DFT results

## ordered Co5Si0.5Ge0.5 [#44]
PBEsol results
remark: doubtful: it relaxed to a cell whose proportions differ from the given one's by over 8%
energy of mixing from Co5Si and Co5Ge in the P-62m structure: 0.071 meV/atom
Poisson's ratio (Hill average): 0.321
longitudinal speed of sound in a polycrystal: 6.214 km/s
transverse speed of sound in a polycrystal: 3.189 km/s
elastic Debye temperature: 485.2 K